Computed values

antipolar Pbca ZrO2 (100) slab in vacuum (6 cation layers), planes indexed using lattice constants 10.1, 5.3, 5.1 Å, surface oxygen replaced by NH, 1 on each face of the 27 Å² cell by LDA on r²SCAN+rVV10 geometries (remark: not checked against measurements; sensitive to the arrangement of H) => magnitude of the difference between its faces' vacuum levels 0.00 eV
substrate-free HfO2 film 8 cation layers thick, cut parallel to the (-101) plane of the monoclinic P21/c crystal, 3 NH3 adsorbed on each surface per 35 Å² cell by PBEsol on r²SCAN+rVV10 geometries (remark: not checked against measurements; some molecules are loosely bound and turn easily; sensitive to the arrangement of H) => magnitude of the difference between its faces' vacuum levels 0.49 eV
substrate-free Hf0.5Zr0.5O2 film 8 cation layers thick, cut parallel to the (011) plane of the monoclinic P21/c crystal, layer-by-layer Hf/Zr alternation, 3 O-to-NH substitution(s) per surface in a 38 Å² cell by HSE06 on r²SCAN+rVV10 geometries (remark: not checked against measurements; sensitive to the arrangement of H) => magnitude of the difference between its faces' vacuum levels 0.03 eV, change in ionisation energy from the bare film (from the bulk band edge, mean of both faces) -0.75 eV